DFT-HSE06 predicts that the (11-20) surface of CdAl4As4Se [R3m] (4.0 Å film) has a calculated direct band gap of 2.804 eV.
DFT-PBEsol predicts that Fe6In2SnPb3 [Imm2] (remark: not the ground state) has a cell volume per atom of 18.1 A^3/atom.
DFT (LDA) gives Sb2Te5 [C2/m] a formation energy of 0.05 eV atom⁻¹.
DFT-r2SCAN gives ScAuAg [P4/nmm] a formation energy of -0.62 eV atom⁻¹.
r2SCAN+D3(BJ) gives a free-standing 2D crystal of TiHfTaSe6 [Cm] (thickness 1 layer) an energy of cleavage of 0.41 J/m².
TM predicts that a neutral Hf vacancy (VHf) in half-Heusler HfRhAs [F-43m] (supercell of 24 atoms) has a calculated energy of the lowest unoccupied state relative to the highest occupied state of 0.000 eV.
DFT-r2SCAN predicts that a neutral Ca vacancy (VCa) in CaIn2TiO6 [R3] (supercell of 40 atoms) has an average displacement of first-nearest-neighbor atoms away from the defect site of 0.122 angstrom and a max. displacement of host atoms of 0.226 angstrom.
DFT-PBEsol gives Si-site C (CSi) in modified spinel Mg2SiO4 (1-in-8 replacement) a substitutional energy of 5.98 eV.